Computed values

Crystal; Symmetry; System; Functional; Remark; Result
In2Al2PSb3; R3m, rhombohedral; in the In2Ga2PSb3 lattice; DFT (PBEsol); -; computed band-gap energy 0.00 eV
TaTi4S7Se3; P3m1; -; MS0; -; average DOS within approximately ±0.4 eV of the Fermi level 0.296 states/eV per atom
WAs2; Cmc2_1, orthorhombic; -1% uniaxial deformation along [001]; DFT (r2SCAN); -; mean atomic volume 17.0 Å^3/atom
SnBiTe3; P2_1/m, monoclinic; -; optB88-vdW; -; formation energy -0.19 eV/atom
SrBiFeZrO6; R3, rhombohedral; -; TASK; "not the ground state; doubtful"; hole effective mass (harmonic mean over directions) 1.550 mₑ
Hf2FeCu; P4/mmm, tetragonal; -; HISS; -; "average DOS within approximately ±0.2 eV of the Fermi level 0.448 states/eV per atom; ⟨vF⟩ 4.068 10⁵ m/s; Voigt–Reuss–Hill shear modulus 94.58 GPa; E_Hill 236.3 GPa; elastic constant C11 280.6 GPa; elastic constant C12 75.32 GPa"
V8CrRe; C2/m; -; DFT (r2SCAN); -; average distance from the Re site to its 8 nearest neighbors 2.577 Å
H6FeO3F3; R3m; -; PET-OMat-S (machine-learned potential); "not the ground state; doubtful: it relaxed to a cell whose proportions differ from the given one's by over 8%"; mean atomic volume 10.6 Å^3/atom
CaK2I4; C2/m, monoclinic; in the CaTl2I4 lattice; HSEsol; -; computed band-gap energy 4.51 eV
BiNiO3; R3c, rhombohedral; -; GAM; -; formation energy -0.70 eV/atom
Cu2ZnTiSe4; I-42m; -; vdW-DF-cx; -; formation energy -0.49 eV/atom
Fe6BSi2; P-62m, hexagonal; -; PET-OMat-S (machine-learned potential); -; "elastic constant C44 118.3 GPa; Poisson's ratio from the Hill-averaged bulk and shear moduli 0.303; polycrystalline longitudinal elastic wave velocity vl 6.603 km/s; shear sound speed (polycrystalline) 3.508 km/s; θD from the mean sound velocity 529.6 K"